{"compound": "amorphous multicomponent oxide with In, Ga and Zn cations in a mole ratio of 2:1:3", "system": "Zn atom (bonded to 4 O; 3.73 Å from the defect) at an O vacancy (charge 0; the missing O was bonded to 1 In and 2 Zn; nearest metals Zn at 1.2 Å, In at 1.8 Å, Zn at 2.5 Å, Zn at 3.3 Å and Zn at 3.3 Å)", "method": "r2SCAN", "remark": "such values missed their lab check; a learned potential made the glass", "QCC C_Q for Zn-67 [MHz]": -22.2, "electric field gradient asymmetry parameter": 0.37}
{"compound": "amorphous In-Zn oxide (In:Zn = 1:5)", "system": "Zn atom (bonded to 4 O; 3.94 Å from the defect) at an O vacancy holding one H (charge -1; as H on metal; the missing O was bonded to 2 In and 2 Zn; nearest metals Zn at 1.8 Å, Zn at 2.0 Å, In at 2.3 Å, In at 2.7 Å and Zn at 3.4 Å)", "method": "HSE06 on r2SCAN geometries", "remark": "such values missed their lab check; a learned potential made the glass; it may ionize in a larger cell; metals trap two of the electrons, and in HSE06 such forms are almost never as stable as charge +1", "QCC C_Q for Zn-67 [MHz]": -15.7}
{"compound": "amorphous Ga-Zn mixed oxide with a molar Ga-to-Zn ratio of 1:5", "system": "Zn atom (bonded to 4 O; 3.31 Å from the defect) at interstitial H (charge -1; as a hydroxyl; nearest metals Zn at 2.4 Å, Zn at 2.4 Å, Zn at 2.5 Å, Ga at 2.6 Å and Zn at 2.8 Å)", "method": "r2SCAN", "remark": "such values missed their lab check; a learned potential made the glass; metals trap two of the electrons, and in HSE06 such forms are almost never as stable as charge +1", "QCC C_Q for Zn-67 [MHz]": 18.4, "electric field gradient asymmetry parameter": 0.11}
{"compound": "amorphous Ga-Zn mixed oxide with a molar Ga-to-Zn ratio of 1:2", "system": "Zn atom (bonded to 4 O; 3.46 Å from the defect) at an O vacancy (charge +2; the missing O was bonded to 1 Ga and 2 Zn; nearest metals Zn at 2.4 Å, Ga at 2.4 Å, Zn at 3.0 Å, Zn at 3.2 Å and Zn at 3.5 Å)", "method": "HSE06 on r2SCAN geometries", "remark": "such values missed their lab check; a learned potential made the glass", "QCC C_Q for Zn-67 [MHz]": -15.5}
{"compound": "amorphous Ga-Zn oxide (Ga:Zn = 1:1)", "system": "Zn atom (with a share of the trapped electrons; neighbours O at 1.90, 2.03 and 2.11 Å; nearest metal Ga at 2.43 Å; 2.58 Å from the defect) at an O vacancy holding one H (charge -1; as H on metal; the missing O was bonded to 1 Ga and 3 Zn; nearest metals Zn at 1.7 Å, Zn at 1.9 Å, Ga at 2.2 Å, Zn at 2.6 Å and Ga at 3.2 Å)", "method": "HSE06 on r2SCAN geometries", "remark": "such values missed their lab check; a learned potential made the glass; metals trap two of the electrons", "QCC C_Q for Zn-67 [MHz]": 35.1, "electric field gradient asymmetry parameter": 0.66}